Calculated properties

According to PBEsol on HSE06 geometries, Cl on O's site next to Hf on Zr's site in monoclinic ZrO2 (P21/c) (charge 0, spin 1/2, on the O site with 3 Zr at a mean 2.09 Å, about C1 symmetry, nucleus: Zr with 7 O at 2.06 to 2.29 Å, 5.58 Å from the atom with the most spin) has a spin-up minus spin-down electron count in the atom's Voronoi cell of 0.008 electrons.
According to HSE06, the Mn_Si defect in zinc-blende SiC (3C polytype, charge 0, spin 3/2, about Cs symmetry, nucleus: Si with 4 C at 1.87 to 1.89 Å, 3.12 Å from the atom with the most spin, mean of 2 alike) has a spin-up minus spin-down electron count in the atom's Voronoi cell of 0.020 electrons, a s-orbital spin population in the atom's PAW sphere of 0.005 electrons and a PAW-sphere p spin population of the atom of 0.009 electrons.
According to PBEsol on HSE06 geometries, the F_O-Sc_Hf complex in ordered Hf0.5Zr0.5O2 (Pc) (polar orthorhombic phase, Hf and Zr in alternate (001) planes, charge -1, spin 1/2, on the O site with 2 Hf and 1 Zr at a mean 2.11 Å, about C1 symmetry, nucleus: Sc with 6 O at 2.11 to 2.34 Å and 1 F at 2.13 Å, part of the defect, 3.97 Å from the atom with the most spin) has a spin-up minus spin-down electron count in the atom's Voronoi cell of 0.004 electrons.
At the PBEsol on HSE06 geometries level, Ba on Hf's site next to W on Hf's site in monoclinic HfO2 (P21/c) (charge -1, spin 1/2, about C1 symmetry, nucleus: Hf with 7 O at 2.04 to 2.30 Å, 3.4 Å from the atom with the most spin) shows a spin-up minus spin-down electron count in the atom's Voronoi cell of 0.009 electrons.
At the DD-PBE0 on HSE06 geometries level, the S_Si-H_i complex in c-Si (charge 0, spin 1/2, about C3v symmetry, nucleus: Si with 4 Si at 2.36 to 2.37 Å, 5.91 Å from the atom with the most spin, mean of 6 alike) (remark: the cell is far too small for this state) shows a spin-up minus spin-down electron count in the atom's Voronoi cell of 0.009 electrons.
At the DD-PBE0 on HSE06 geometries level, the B_Si-P_Si complex in hafnon (HfSiO4) (charge -1, spin 1/2, about C1 symmetry, nucleus: Hf with 8 O at 2.11 to 2.27 Å, 3.48 Å from the atom with the most spin) (remark: this charge is never the stable one) shows a spin-up minus spin-down electron count in the atom's Voronoi cell of 0.006 electrons.
At the DD-PBE0 on HSE06 geometries level, the Zr_La-V_O complex in hexagonal La2O3 (P-3m1) (charge -2, spin 3/2, on the O site with 4 La at a mean 2.39 Å, about C3v symmetry, nucleus: La with 7 O at 2.36 to 2.79 Å, 3.7 Å from the atom with the most spin) shows a spin-up minus spin-down electron count in the atom's Voronoi cell of 0.148 electrons.
At the HSE06 level, the Sn_Ge-H_i complex in zinc-blende Si0.5Ge0.5 (F-43m) (an ordered alloy, charge 0, spin 1/2, about C3v symmetry, nucleus: Ge with 4 Si at 2.40 Å, 4.04 Å from the atom with the most spin, mean of 3 alike) (remark: this charge is never the stable one; sensitive to the k-mesh) shows a spin-up minus spin-down electron count in the atom's Voronoi cell of 0.024 electrons, a s-orbital spin population in the atom's PAW sphere of 0.001 electrons, a PAW-sphere p spin population of the atom of 0.014 electrons and an atomic d spin population ρ_d (PAW sphere) of 0.001 electrons.
According to DD-PBE0 on HSE06 geometries, the Si_N-Si_N complex in beta-Si3N4 (P63/m) (charge +1, spin 1/2, on the N site with 3 Si at a mean 1.73 Å and the N site with 3 Si at a mean 1.73 Å, about C3 symmetry, nucleus: Si with 4 Si at 2.20 to 2.43 Å, part of the defect, 2.43 Å from the atom with the most spin) (remark: this charge is never the stable one) has a spin-up minus spin-down electron count in the atom's Voronoi cell of 0.318 electrons.
According to HSE06, the Ru_Zn defect in zincite (ZnO) (charge 0, spin 2, about Cs symmetry, nucleus: Ru with 4 O at 2.08 to 2.21 Å, part of the defect and with the most spin) has a spin-up minus spin-down electron count in the atom's Voronoi cell of 3.268 electrons, a s-orbital spin population in the atom's PAW sphere of 0.012 electrons, a PAW-sphere p spin population of the atom of 0.034 electrons, an atomic d spin population ρ_d (PAW sphere) of 2.932 electrons and an atomic f spin population ρ_f (PAW sphere) of 0.001 electrons.
According to PBEsol on HSE06 geometries, the Sn_P defect in zinc-blende GaP (charge 0, spin 1/2, about C1 symmetry, nucleus: P with 4 Ga at 2.35 to 2.37 Å, 3.84 Å from the atom with the most spin) has a spin-up minus spin-down electron count in the atom's Voronoi cell of 0.042 electrons.
According to DD-PBE0 on HSE06 geometries, the N_As-Se_As complex in zinc-blende GaAs (F-43m) (charge 0, spin 1/2, about Cs symmetry, nucleus: Ga with 4 As at 2.45 to 2.47 Å, 4.31 Å from the atom with the most spin, mean of 2 alike) (remark: this charge is never the stable one; the cell is far too small for this state) has a spin-up minus spin-down electron count in the atom's Voronoi cell of 0.021 electrons.